We ran MACE-MPA-0 (machine-learned potential) on VCo5 (space group Cmmm) and found that its E_form is -0.1 eV atom⁻¹.

We ran HSE06 on AgHg2AlSe3S (space group Cm) and found that its E_form is -0.5 eV atom⁻¹.

We ran WC on Zr2AlC (space group R3m) (remark: doubtful: it includes the strain energy of another functional's geometry) and found that its E_form is -0.7 eV atom⁻¹.

When Y2IrNi3 (space group R-3m) is calculated with revTPSS, the E_form is -0.5 eV atom⁻¹.

We ran PBEsol on Ga2Al3S8 (space group C2/m) and found that its E_form is -0.9 eV atom⁻¹.

When InGa3NAs3 (space group Amm2) is calculated with SevenNet-0 (machine-learned potential), the E_form is -0.1 eV atom⁻¹.

When LaInTe2 (space group R3m) is calculated with PBEsol, the E_form is -1.0 eV atom⁻¹.

We ran PBEsol on Sr2H3F (space group Pn-3m) and found that its E_form is -1.4 eV atom⁻¹.